Simulation summary

Compound & Symmetry & Case & Theory & Remark & Overall reaction energy per atom removed [eV] \\
\hline
ZrF4(s) & C2/c & etch reaction ZrF4(s) + 3 Hdmae(g) → ZrF(dmae)3(g) + 3 HF(g) (dmae = 2-dimethylaminoethoxide) & HSE06-D3(BJ)//r²SCAN+rVV10 & only r2SCAN+rVV10 has a lab check's verdict & 2.47 \\